First-principles data

According to DFT-HSE06, hexagonal Ti2IrAl3 [P6_3/mmc, No. 194] has a DOS within ~0.4 eV of EF of 0.403 states/eV per atom, a degree of spin polarisation around EF of 25.06 % and a largest local magnetic moment (spin contribution) of 1.093 Bohr magnetons.
According to r2SCAN+SOC, the monoclinic ScHfAu4(010) surface [C2/m, No. 12] (slab thickness = 7.0 Å) (remark: doubtful: it includes the strain energy of another functional's geometry) has a γ_surf of 1.94 J m-2.
According to r2SCAN+D4, an isolated sheet of tetragonal Sr2ZnO2I2 [I4/mmm, No. 139] (3-layer) has an electron affinity of 3.36 eV.
According to DFT-r2SCAN, a (110) surface slab of Mg2Sc3Ni2 (thickness ≈ 11 Å, indices referred to the ordered cell, Li substituted for the outermost Mg) has a magnetic moment per atom of 0.10 μ_B/atom.
According to PET-OMAD-S (machine-learned potential), orthorhombic Zr2ZnC [Cmcm, No. 63] has a polycrystalline shear modulus in the Voigt-Reuss-Hill approximation of 68.05 GPa, a Young's modulus E in the Hill approximation of 172.7 GPa, a Poisson's ratio (Voigt–Reuss–Hill average) of 0.269, a longitudinal wave velocity of the polycrystalline aggregate of 5.626 km s⁻¹, a speed of sound (shear waves, polycrystal) of 3.163 km s⁻¹ and a Debye temperature from elastic constants of 417.1 K.
At the DFT-PBEsol level, In replacing Ir (site 3 of 3) in orthorhombic WIr2Co [Amm2, No. 38] (site fraction 1/16) (remark: doubtful) shows a cell spin magnetic moment of 4.36 Bohr magnetons.
At the DFT-PBEsol level, a neutral vacancy on the Co sublattice in cubic YHfCo4 [F-43m, No. 216] (supercell size: 24 atoms) shows a DOS within ~0.4 eV of EF of 1.225 states/eV per atom, a degree of spin polarisation around EF of -31.27 % and a largest local magnetic moment (spin contribution) of 0.785 Bohr magnetons.
At the r2SCAN+D3(BJ) level, the orthorhombic SnSi4C2Ge3(100) surface [Imm2, No. 44] (slab thickness = 7.0 Å) shows a VBM depth below vacuum of 4.85 eV.
According to rVV10, an isolated sheet of rhombohedral CrS2 [R3m, No. 160] (1 monolayer) has an electron affinity of 5.12 eV.
According to HISS, the (010) surface of wolframite-type MgMoO4 [P2/c] (5.7 Å film) has an electron affinity of 3.38 eV.
According to DFT-PBEsol, the tetragonal PrCoGe3(100) surface [I4mm, No. 107] (slab thickness = 6.4 Å) has an average nearest-neighbor distance ⟨dNN⟩ of 2.441 Å, a slab thickness d between the centres of the outermost atoms of 4.421 Å and a shortest interatomic distance of 2.233 Å.
At the DFT-r2SCAN level, N substituting for C (next to 3 Hf and 3 W) in HfWNbC3 [P3m1] (8.33% N) shows a lattice parameter a of 3.169 Å, a length of lattice vector c of 7.778 Å, a ⟨dNN⟩ (dopant site, 6-fold coordination) of 2.322 Å and an atomic volume change ΔΩ/Ω0 of 0.013 %.
According to DFT-r2SCAN, monoclinic In3GaAl2As6 [Cm, No. 8] has a lattice parameter a of 13.80 Å, a cell length b of 4.157 Å and a length of lattice vector c of 11.79 Å.
At the PET-OMat-S (machine-learned potential) level, the (10-11) surface of Ti7Cr6 [R-3m] (8.2 Å film) shows a γ_surf of 2.20 J m-2.
At the DFT-PBEsol level, a neutral N-on-C antisite in orthorhombic Ti3NbC2N2 [Cmmm, No. 65] (supercell size: 32 atoms) shows a DOS within ~0.4 eV of EF of 0.361 states/eV per atom.
According to DFT-HSE06, monoclinic Pb2HgS3 [C2/m, No. 12] has a shortest interatomic distance of 2.431 Å.
At the optB88-vdW level, the hexagonal SnGe(10-10) surface [P6_3/mmc, No. 194] (hydrogen-terminated film, 11.2 Å thick) (remark: doubtful: it includes the strain energy of another functional's geometry) shows a surface energy referenced to the bulk and molecular H2 of 0.505 J m-2.
At the DFT-r2SCAN level, Cd replacing Pb in orthorhombic PbO2 [Pnma, No. 62] (site fraction 1/8) shows a DOS within ~0.4 eV of EF of 0.795 states/eV per atom.
According to DFT-HSE06, tetragonal V5W2Cr [I4/mmm, No. 139] has a DOS within ~0.4 eV of EF of 0.875 states/eV per atom.
According to TM, trigonal Ba5V5O14 [P-3m1, No. 164] (remark: doubtful: it includes the strain energy of another functional's geometry) has a heat of formation of -2.80 eV atom⁻¹.
At the DFT (LDA) level, F replacing O (next to 2 Li and 1 Ta) in orthorhombic LiTaO3 [Cmcm, No. 63] (site fraction 1/18) (remark: doubtful: it includes the strain energy of another functional's geometry) shows a ΔE_sub of 1.21 eV.
At the PET-OMat-S (machine-learned potential) level, GdCo9Si2 [I41/amd] shows a bulk elastic modulus of 159 GPa.
According to WC, Bi substituting for Si in wadsleyite (Mg2SiO4) [Imma] (1 in 4) has a calculated largest spacing between adjacent energy levels near the Fermi level of 2.975 eV and a calculated highest occupied to lowest unoccupied eigenvalue gap of 0.000 eV. In the lab, undoped Mg2SiO4 (forsterite, Pnma) shows a band gap of 8.8 eV (298 K, approximate value).
At the v2-sregTM level, the neutral C self-interstitial in hexagonal Zr4AlC3 [P6_3/mmc, No. 194] (supercell size: 48 atoms) shows a DOS within ~0.4 eV of EF of 0.257 states/eV per atom.
At the HSE12s level, the orthorhombic VPd6Cu5(010) surface [Cmmm, No. 65] (slab thickness = 17.5 Å) shows a calculated Eg of 0.00 eV.
At the DFT-HSE06 level, the trigonal MgZn2O3(11-20) surface [P-3m1, No. 164] (slab thickness = 6.0 Å) shows a γ_surf of 1.75 J m-2.
According to r2SCAN+D4, rhombohedral SbSeCl [R-3m, No. 166] has an effective mass of electrons of 0.26 mₑ.
According to PET-OMAD-S (machine-learned potential), the tetragonal Hf2MoIn(110) surface [P4/mmm, No. 123] (slab thickness = 4.8 Å) has a γ_surf of 1.76 J m-2.
At the DFT-PBEsol level, the (100) surface of Bi2O2S [Pnnm] (5.7 Å film) shows a γ_surf of 0.62 J m-2.
According to DFT-r2SCAN, the rhombohedral SrSnS3(11-20) surface [R-3, No. 148] (slab thickness = 10.2 Å) has an average nearest-neighbor distance ⟨dNN⟩ of 2.593 Å, a slab thickness d between the centres of the outermost atoms of 9.537 Å and a shortest interatomic distance of 2.420 Å.
At the DFT-HSE06 level, tetragonal ScZrBi [P4/nmm, No. 129] (remark: doubtful: it includes the strain energy of another functional's geometry) shows a heat of formation of -0.61 eV atom⁻¹.
According to r2SCAN+D3(BJ), a neutral V vacancy in HfZrVS6 [R3] (36-atom cell) has a DOS within ~0.4 eV of EF of 0.303 states/eV per atom, a degree of spin polarisation around EF of -12.38 %, a cell spin magnetic moment of 0.741 Bohr magnetons and a largest local magnetic moment (spin contribution) of 0.225 Bohr magnetons.